c-Si, $\mathrm{Cr_{i}}$-$\mathrm{In_{Si}}$ associate, charge 0, spin 5/2, about C3v symmetry, nucleus: Si with 4 Si at 2.32 to 2.42 Å and 1 Cr at 2.50 Å, 2.5 Å from the atom with the most spin, mean of 3 alike | HSE (remark: the isotropic part lacks core polarization) | ²⁹Si HFC A$_{xx}$ (principal value of smallest magnitude) 7.59 MHz | ²⁹Si A-tensor principal component of second-largest magnitude 8.81 MHz | largest-magnitude principal value of the ²⁹Si hyperfine tensor 10.0 MHz